{"formula": "cubic GeS2", "sg": "Fd-3m", "xc": "DFT-HSE06", "calculated smallest direct gap [eV]": 1.41}
{"formula": "tetragonal TaW7", "sg": "P4/mmm", "case": "(312) surface", "xc": "r2SCAN+rVV10", "workfunction [eV]": 4.35}
{"formula": "rock-salt MgS", "xc": "Boltzmann equation in r2SCAN", "proportion of κ_L due to wave-like phonon tunnelling at room temperature (Boltzmann equation, r2SCAN) [%]": 1.19, "anisotropy factor κ_lat(max)/κ_lat(min) at room temperature from the BTE with the r2SCAN meta-GGA": 1.00, "lowest directional κ_L at room temperature (r2SCAN, phonon BTE) [W/(m K)]": 17.02, "average phonon broadening relative to mode frequency at room temperature from the BTE with the r2SCAN functional [%]": 1.33, "average lattice thermal conductivity at room temperature (r2SCAN) [W/(m K)]": 17.02}
{"formula": "GaTi3N2", "sg": "P63/mmc", "xc": "a learned potential, Reuss's bound at 300 K, on a structure that the potential relaxed and DFT didn't", "bulk modulus in the Reuss approximation at room temperature computed with a machine-learned force field [GPa]": 186.6}
{"formula": "orthorhombic Ag2ZnIn2S5", "sg": "C2221", "xc": "DFT-r2SCAN", "magnetic moment per atom [μB/atom]": 0.00}
{"formula": "orthorhombic Na5AsS4Br2", "sg": "Amm2", "xc": "DFT-r2SCAN", "calculated E_P at the smallest direct gap [eV]": 0.00}
{"formula": "triclinic Fe13Ge2", "sg": "P-1", "xc": "r2SCAN+rVV10", "mass per unit volume [g/cm3]": 8.17, "decomposition energy ΔE_d (compound minus competing phases) [meV/atom]": 11, "cohesive energy (E_coh) [eV atom⁻¹]": 4.86, "electronic DOS g(E_F) [per eV per atom]": 0.50}
{"formula": "orthorhombic Ti2NbO", "sg": "Cmmm", "xc": "linear response in r2SCAN", "electron-phonon coupling constant λ": 0.26}